Crystal & System & Theory & Remark & Coating-induced work function change [eV] \\
\hline
bare Cu(111) surface & ordered monolayer of the thiol C11H24S (R-SH → RS* + ½ H2, R = undecyl), Γ = 5.21 molecules nm⁻², 2/cell & optB88-vdW on rev-vdW-DF2 geometries & this kind of calculation missed its lab check; without the metal adatoms that real thiolates bind; such changes were mostly too negative; noisy by about 0.05 eV & -1.41 \\